First-principles data

Crystal	Symmetry	Case	Theory	Result
NiAs2	No. 225	under uniaxial strain of +1.5% in the [110] direction	DFT-LDA	density of states N(E) averaged over approximately EF ± 0.2 eV 0.304 states/eV per atom; Fermi-surface average of vF 5.523 10⁵ m/s
VMoGe4	No. 11	under uniaxial strain of -3% in the [100] direction	DFT-LDA	density of states N(E) averaged over approximately EF ± 0.4 eV 0.441 states/eV per atom